| compound | symmetry | case | theory | remark | result |
|---|---|---|---|---|---|
| hexagonal La2O3 | P-3m1 | Hf on La's site next to Si on La's site, charge +2, at a 4-fold site of O, C1 but nearly Cs symmetry, local vibrational mode: the 2nd highest of 4 found about its light atoms | PBEsol at r2SCAN's lattice | its lab check passed, but had no case like this | harmonic wavenumber ν̃ 809 1/cm |
| clean Ge(001)-2×1 | - | band of the bend of SiH bonded to two Cl and Ge (the higher in wavenumber of 2 such; one mode per cell) at the reacting site after the step SiH2Cl2(g) → SiHCl2* + H* (at the two atoms of one dimer (bare Ge and bare Ge)), 2.6 nm² cell | DFT (PBEsol) | the product may have lower forms | band position (harmonic approximation) 735 1/cm |
| amorphous SiO2 with 4.1 OH per nm² | - | band of the torsion of OH bonded to Si (one mode per cell) at the reacting site after the step O-H* + O-MoOCl3* → (O)2MoOCl2* + HCl (earlier: MoOCl4 binds at O-H and loses Cl as HCl), 1.5 nm² cell | rev-vdW-DF2 | such values missed their lab check in r2SCAN+rVV10; one small patch, and a learned potential made the glass; the product may have lower forms; less sure, as it couples to atoms that were held | band position (harmonic approximation) 466 1/cm |
| zinc-blende SiGe | - | complex formed by a substitutional boron impurity at the germanium site and a substitutional phosphorus impurity at the germanium site, an ordered alloy, charge 0, Cs symmetry, local vibrational mode: the 4th highest of 10, mostly of atoms other than the defect's B and P | DFT (r2SCAN) | - | harmonic wavenumber ν̃ 421 1/cm |